DFT results

r2SCAN predicts that Mo3Sb7 in Im-3m has an energy of the lowest-lying plasmon of 18.17 eV.
r2SCAN gives Ti4NiPd in P4/mmm an energy of the lowest-lying plasmon of 11.50 eV.
r2SCAN gives tungsten aluminum boride (W2AlB2) in P4/mbm an energy of the lowest-lying plasmon of 23.45 eV and a spectral width of the hyperbolic regime of 0.00 eV.
r2SCAN predicts that Cr3Si4 in I4/mmm has an energy of the lowest-lying plasmon of 21.87 eV and a spectral width of the hyperbolic regime of 0.00 eV.
r2SCAN predicts that the Sc-Ir-Ga-Al compound Sc2Ir4GaAl in P4/mmm has an energy of the lowest-lying plasmon of 16.51 eV and a spectral width of the hyperbolic regime of 0.00 eV.
r2SCAN gives niobium ruthenium boride (Nb7Ru6B8) in P6/m an energy of the lowest-lying plasmon of 22.84 eV and a spectral width of the hyperbolic regime of 0.00 eV.
r2SCAN predicts that the Hf-Pt-Al compound Hf6Pt7Al16 in Fm-3m has an energy of the lowest-lying plasmon of 17.84 eV.
r2SCAN+rVV10 gives tantalum nickel telluride (TaNiTe2) in Pmna an energy of the lowest-lying plasmon of 18.35 eV and a spectral width of the hyperbolic regime of 0.25 eV.
r2SCAN gives iron cobalt germanide (Fe3Co4Ge2) in P-3m1 an energy of the lowest-lying plasmon of 17.65 eV and a spectral width of the hyperbolic regime of 0.00 eV.
r2SCAN predicts that niobium vanadium carbide (NbVC) in P3m1 has an energy of the lowest-lying plasmon of 19.64 eV and a spectral width of the hyperbolic regime of 0.00 eV.
r2SCAN predicts that the Tb-Hg compound TbHg3 in P6_3/mmc has an energy of the lowest-lying plasmon of 9.34 eV and a spectral width of the hyperbolic regime of 0.00 eV.
r2SCAN gives ytterbium copper antimonide (YbCuSb2) in P4/nmm an energy of the lowest-lying plasmon of 14.89 eV.
r2SCAN+rVV10 predicts that Ge3Te4 in R-3m has an energy of the lowest-lying plasmon of 16.79 eV and a spectral width of the hyperbolic regime of 0.00 eV.
r2SCAN predicts that rhodium platinum indium boride (Rh4Pt2In2B) in I4/mmm has an energy of the lowest-lying plasmon of 21.78 eV and a spectral width of the hyperbolic regime of 0.00 eV.
r2SCAN gives the Ba-Pt-Au compound BaPt3Au2 in P6/mmm an energy of the lowest-lying plasmon of 23.32 eV and a spectral width of the hyperbolic regime of 0.00 eV.
r2SCAN predicts that YbCo4P12 in Im-3 has an energy of the lowest-lying plasmon of 20.94 eV.
r2SCAN predicts that the Li-Pt-Ga compound Li2PtGa in F-43m has an energy of the lowest-lying plasmon of 12.68 eV.
r2SCAN gives the Ta-Rh-Al compound TaRh3Al2 in P4/mmm an energy of the lowest-lying plasmon of 17.16 eV and a spectral width of the hyperbolic regime of 0.00 eV.